Calculated properties

Task: estimate the rVV10 result for Fe2Sb3 (space group R-3c) (+0.75% biaxial strain in the (0001) plane) (remark: doubtful: the run may have ended in a false, metastable or unconverged electronic or spin state).
Answer: MCA energy (positive for easy-axis anisotropy) 0.068 meV per atom and K_MCA (> 0 for an easy axis) 0.531 MJ/m³

Q: What does GGA-PBEsol give for MnTeS₂ (space group R3̄m, #166) ((0001)-plane biaxial strain: +1%) (remark: doubtful)?
A: The MCA energy (positive for easy-axis anisotropy) is -0.137 meV per atom.